- ordered K0.5Na0.5I (R-3m, No. 166): PW91 hole effective mass (harmonic mean over directions) 0.921 m_e
- MoSTe (Cm), sheet, 3 layers: rVV10 hole effective mass (harmonic mean over directions) 2.064 m_e
- ordered Ba0.5Ca0.5Zr0.5Ti0.5O3 (F-43m, No. 216): mBJ (remark: doubtful) hole effective mass (harmonic mean over directions) 1.394 m_e
- WMoSSe3 (Cm): r2SCAN+rVV10 hole effective mass (harmonic mean over directions) 0.801 m_e
- ordered Al0.875In0.125P0.5As0.25Sb0.25 (Cm, No. 8): GGA-PBEsol hole effective mass (harmonic mean over directions) 0.260 m_e, formation energy referenced to the Pm phases of In4P2AsSb and Al4P2AsSb 4.453 meV/atom
- ordered Sc0.5In0.5N (P3m1, No. 156): GGA-PBE (remark: doubtful) hole effective mass (harmonic mean over directions) 0.553 m_e
- CdI2-type PtO2, nanosheet, 1-layer-thick film: GGA-PBEsol (remark: doubtful) hole effective mass (harmonic mean over directions) 2.723 m_e
- Na3BS3 (C2/c, No. 15): GGA-PBEsol hole effective mass (harmonic mean over directions) 1.814 m_e
- InAlO3 (R3m): r²SCAN (remark: doubtful) hole effective mass (harmonic mean over directions) 1.540 m_e
- Na5InSe2S2 (P21): GGA-PBE hole effective mass (harmonic mean over directions) 0.590 m_e
- Ga5AlP3As3 (Pm, No. 6): GGA-PBEsol hole effective mass (harmonic mean over directions) 0.166 m_e, modulus of rigidity (Hill average) 46.88 GPa, aggregate Young's modulus Y (VRH) 117.0 GPa, Poisson's ratio (Hill) 0.248, hardness (Vickers, empirical estimate) 7.079 GPa, longitudinal sound speed in the polycrystalline material 5.583 km s⁻¹
- PbGeO3 (C2/m, No. 12): GGA-PBEsol hole effective mass (harmonic mean over directions) 0.594 m_e, modulus of rigidity (Hill average) 18.81 GPa, aggregate Young's modulus Y (VRH) 52.21 GPa, Poisson's ratio (Hill) 0.388, longitudinal sound speed in the polycrystalline material 3.606 km s⁻¹
- BiSbSe2Te (R3m, No. 160): optB88-vdW hole effective mass (harmonic mean over directions) 0.173 m_e, modulus of rigidity (Hill average) 20.44 GPa, aggregate Young's modulus Y (VRH) 51.14 GPa, elastic modulus C11 74.13 GPa, elastic modulus C12 23.00 GPa
- NaBiCl4 (C2/m, No. 12): DFT-LDA (remark: doubtful) hole effective mass (harmonic mean over directions) 2.027 m_e
- SiS2 (P42/nmc, No. 137): PBE+D3(BJ) hole effective mass (harmonic mean over directions) 0.969 m_e
- HfS3 (P21/m, No. 11): PBE+D3(BJ) hole effective mass (harmonic mean over directions) 0.663 m_e
- B6N3As2P (P31m, No. 157): GFN1-xTB (tight binding) hole effective mass (harmonic mean over directions) 0.314 m_e, modulus of rigidity (Hill average) 139.6 GPa, aggregate Young's modulus Y (VRH) 345.2 GPa, maximum phonon frequency at Γ (simulation cell) 937.6 cm⁻¹, formation energy referenced to the P3m1 phases of B2NP and B2NAs 11.23 meV/atom
- ZnCdAl4O8 (F-43m): GGA-PBE (remark: doubtful) hole effective mass (harmonic mean over directions) 0.884 m_e
- ordered W0.75Mo0.25S1.75Te0.25 (Cm, No. 8): PBE+D3(BJ) hole effective mass (harmonic mean over directions) 0.764 m_e
- ordered BiSI0.25Cl0.75 (Pm, No. 6): GLLB-SC hole effective mass (harmonic mean over directions) 0.861 m_e
- SiGeAs2O (P21, No. 4): GGA-PBEsol hole effective mass (harmonic mean over directions) 0.499 m_e, formation energy referenced to the Cmc21 phases of Si2As2O and Ge2As2O -7.310 meV/atom
- ScGaAl2O6 (R3): DFT-LDA (remark: doubtful) hole effective mass (harmonic mean over directions) 4.270 m_e
- Rb2CdICl3 (Immm, No. 71): GGA-PBE hole effective mass (harmonic mean over directions) 0.784 m_e
- SbTaO4 (Pnna): GGA-PBE (remark: doubtful) hole effective mass (harmonic mean over directions) 2.487 m_e